Computed values

1. Ti9AlGa5 (Cm): DFT-PBEsol average distance between Al and its 14 nearest neighbours 2.921 Å, average distance between Ga and its 14 nearest neighbours 2.916 Å
2. GaAlFe3Re3 (Fmmm, #69): DFT-r2SCAN average distance between Al and its 14 nearest neighbours 2.772 Å
3. Cd2Sc2AlMg3 (Immm, #71): DFT-r2SCAN average distance between Al and its 14 nearest neighbours 3.232 Å